Calculated properties

* MoCl₅(ads) → MoCl₄(ads) + Cl(ads) on Mo(110) at a B precoverage of 23.2 nm⁻², surface cell area 1.12 nm²: harmonic transition-state theory on optB88-vdW//rev-vdW-DF2 (remark: the same calculation in rev-vdW-DF2 missed its lab check on clean surfaces' barriers; an adsorbed state may be short-lived; the saddle is mainly another motion than the bond's breaking; further bonds break past the saddle) log10 of the backward rate constant in s⁻¹ (300 °C, per site at unit coverages) -14.9
* decomposition of adsorbed SiHOH to adsorbed OH and adsorbed SiH on the Ru(0001) surface: harmonic transition-state theory on rev-vdW-DF2 (remark: this method missed its lab check on barriers; the barrier may be far too high, as the path may not begin at the reactant's lowest pose) log10 of the backward rate constant in s⁻¹ (300 °C, per site at unit coverages) 8.1